Computed values

Q: What does LAK on r2SCAN geometries give for a Ga atom (bonded to 4 O; to 5 O without the defect; 2.44 Å from the defect) at an O vacancy (charge +2; the missing O was bonded to 2 Ga and 2 Zn; nearest metals Ga at 2.1 Å, Zn at 2.2 Å, Zn at 2.4 Å, Ga at 2.4 Å and Zn at 3.2 Å) in a-In–Ga–Zn–O with cation ratio In:Ga:Zn = 2:1:3 (remark: such values missed their lab check; a learned potential made the glass)?
A: The gallium-71 quadrupolar coupling C_Q is 30.4 MHz.

Q: What does HSE06 on r2SCAN geometries give for a Ga atom (bonded to 5 O; 3.15 Å from the defect) at an O vacancy with one H 2.9 Å away (charge -1; as H on metal; the missing O was bonded to 3 In and 1 Zn; the metals nearest to the vacant site are In at 1.9 Å, In at 2.1 Å, Zn at 2.2 Å, In at 2.2 Å and In at 3.6 Å) in a-In–Ga–Zn–O with cation ratio In:Ga:Zn = 4:1:1 (remark: such values missed their lab check; a learned potential made the glass; it may ionize in a larger cell; metals trap two of the electrons, and in HSE06 such forms are almost never as stable as charge +1)?
A: The gallium-71 quadrupolar coupling C_Q is -18.5 MHz.

Task: estimate the LAK on r2SCAN geometries result for a Ga atom (bonded to 4 O at 1.81 to 1.87 Å) (the higher in coupling of 2 such) in amorphous GaZnO_x (Ga/Zn = 2/1) (defect-free, quenched sample 7) (remark: such values missed their lab check; a learned potential made the glass).
Answer: gallium-71 quadrupolar coupling C_Q 12.3 MHz

Q: What does LAK on r2SCAN geometries give for a Ga atom (neighbours O at 1.76, 1.78 and 1.80 Å; nearest metal Zn at 3.00 Å; 2.09 Å from the defect) at an O vacancy (charge +2; the missing O was bonded to 2 Ga and 1 Zn; nearest metals Ga at 2.1 Å, Zn at 2.6 Å, Zn at 3.0 Å, Ga at 3.3 Å and Zn at 3.4 Å) in amorphous GaZnO_x (Ga/Zn = 1/5) (remark: such values missed their lab check; a learned potential made the glass)?
A: The gallium-71 quadrupolar coupling C_Q is 64.8 MHz and the quadrupolar asymmetry is 0.27.

Task: estimate the LAK on r2SCAN geometries result for a Ga atom (bonded to 4 O; to 5 O without the defect; 3.33 Å from the defect) at interstitial H (charge +1; as a hydroxyl; nearest metals Ga at 2.5 Å, In at 2.6 Å, Ga at 2.6 Å, Ga at 2.7 Å and In at 2.8 Å) in amorphous InGaO_x (In/Ga = 1/5) (remark: such values missed their lab check; a learned potential made the glass; the sign means little, as η is near 1).
Answer: gallium-71 quadrupolar coupling C_Q -20.9 MHz

Task: estimate the r2SCAN meta-GGA result for a Ga atom (bonded to 4 O; 3.44 Å from the defect) at interstitial H (charge -1; as H on metal; nearest metals Ga at 1.5 Å, Zn at 2.1 Å, Ga at 2.7 Å, Zn at 2.9 Å and Ga at 3.1 Å) in amorphous Ga-Zn oxide (Ga:Zn = 1:1) (remark: such values missed their lab check; a learned potential made the glass; usually not the lowest form at this charge).
Answer: gallium-71 quadrupolar coupling C_Q 13.4 MHz and quadrupolar asymmetry 0.19

Task: estimate the HSE06 on r2SCAN geometries result for a Ga atom (bonded to 4 O; 3.47 Å from the defect) at an O vacancy (charge 0; the missing O was bonded to 2 In and 1 Ga; nearest metals In at 1.3 Å, In at 1.8 Å, Ga at 2.9 Å, Zn at 3.3 Å and Zn at 3.5 Å) in a-In–Ga–Zn–O with cation ratio In:Ga:Zn = 1:3:2 (remark: such values missed their lab check; a learned potential made the glass).
Answer: gallium-71 quadrupolar coupling C_Q 10.0 MHz

Task: estimate the LAK on r2SCAN geometries result for a Ga atom (bonded to 4 O at 1.86 to 1.90 Å) in amorphous InGaO_x (In/Ga = 1/1) (defect-free, quenched sample 8) (remark: such values missed their lab check; a learned potential made the glass).
Answer: gallium-71 quadrupolar coupling C_Q -12.7 MHz

Task: estimate the r2SCAN meta-GGA result for a Ga atom (bonded to 4 O; 3.00 Å from the defect) at an O vacancy holding two H (charge 0; as two H on metals; the missing O was bonded to 2 Ga and 1 Zn; nearest metals Ga at 1.7 Å, Ga at 1.9 Å, Zn at 2.0 Å, Ga at 3.0 Å and Ga at 3.2 Å) in amorphous GaZnO_x (Ga/Zn = 5/1) (remark: such values missed their lab check; a learned potential made the glass).
Answer: gallium-71 quadrupolar coupling C_Q 14.1 MHz and quadrupolar asymmetry 0.87

Q: What does HSE06 on r2SCAN geometries give for a Ga atom (bonded to 4 O; 3.04 Å from the defect) at interstitial H (charge -1; as H on metal; nearest metals In at 1.8 Å, Ga at 2.5 Å, Ga at 2.8 Å, Ga at 2.9 Å and Ga at 3.0 Å) in amorphous InGaO_x (In/Ga = 2/1) (remark: such values missed their lab check; a learned potential made the glass; usually not the lowest form at this charge; includes a lasting rearrangement of the glass)?
A: The gallium-71 quadrupolar coupling C_Q is 23.3 MHz.

Task: estimate the LAK on r2SCAN geometries result for a Ga atom (bonded to 4 O at 1.81 to 1.92 Å) (the higher in coupling of 2 such) in amorphous InGaO_x (In/Ga = 1/2) (defect-free, quenched sample 6) (remark: such values missed their lab check; a learned potential made the glass).
Answer: gallium-71 quadrupolar coupling C_Q 20.0 MHz

Task: estimate the r2SCAN with semicore states result for a Ga atom (bonded to 6 O at 1.95 to 2.13 Å) in amorphous Ga2O3 (defect-free, quenched sample 8) (remark: such values missed their lab check; a learned potential made the glass).
Answer: gallium-71 quadrupolar coupling C_Q 16.5 MHz

Q: What does HSE06 on r2SCAN geometries give for a Ga atom (bonded to 5 O; 3.38 Å from the defect) at interstitial H (charge -1; as H on metal; nearest metals Zn at 1.7 Å, Ga at 1.9 Å, Zn at 2.4 Å, Ga at 2.5 Å and In at 3.4 Å) in a-In–Ga–Zn–O with cation ratio In:Ga:Zn = 1:2:1 (remark: such values missed their lab check; a learned potential made the glass; usually not the lowest form at this charge)?
A: The gallium-71 quadrupolar coupling C_Q is 17.9 MHz.

Q: What does LAK on r2SCAN geometries give for a Ga atom (with a share of the trapped electrons; neighbours O at 1.86, 1.88 and 1.96 Å; nearest metal Zn at 2.46 Å; 1.83 Å from the defect) at an O vacancy holding one H (charge -1; as H on metal; the missing O was bonded to 1 Ga and 2 Zn; nearest metals Zn at 1.4 Å, Ga at 1.8 Å, Zn at 2.0 Å, Zn at 3.4 Å and In at 3.6 Å) in a-In–Ga–Zn–O with cation ratio In:Ga:Zn = 1:1:4 (remark: such values missed their lab check; a learned potential made the glass; it may ionize in a larger cell; metals trap two of the electrons, and in HSE06 such forms are almost never as stable as charge +1)?
A: The gallium-71 quadrupolar coupling C_Q is -26.6 MHz and the quadrupolar asymmetry is 0.63.

Task: estimate the LAK on r2SCAN geometries result for a Ga atom (bonded to 4 O; 3.77 Å from the defect) at an O vacancy with one H 2.6 Å away (charge -1; as H on metal; the missing O was bonded to 1 In and 2 Ga; the metals nearest to the vacant site are Ga at 1.4 Å, In at 1.9 Å, Ga at 2.1 Å, Zn at 3.1 Å and Ga at 3.4 Å) in a-In–Ga–Zn–O with cation ratio In:Ga:Zn = 1:4:1 (remark: such values missed their lab check; a learned potential made the glass; metals trap two of the electrons, and in HSE06 such forms are almost never as stable as charge +1; the sign means little, as η is near 1).
Answer: gallium-71 quadrupolar coupling C_Q -19.0 MHz

Task: estimate the r2SCAN meta-GGA result for a Ga atom (bonded to 4 O; to 5 O without the defect; 2.22 Å from the defect) at an O vacancy (charge 0; the missing O was bonded to 1 Ga and 3 Zn; nearest metals Zn at 1.5 Å, Ga at 2.2 Å, Zn at 2.4 Å, Zn at 2.6 Å and Ga at 3.1 Å) in a-In–Ga–Zn–O with cation ratio In:Ga:Zn = 1:3:6 (remark: such values missed their lab check; a learned potential made the glass; it may ionize in a larger cell).
Answer: gallium-71 quadrupolar coupling C_Q 17.3 MHz and quadrupolar asymmetry 0.38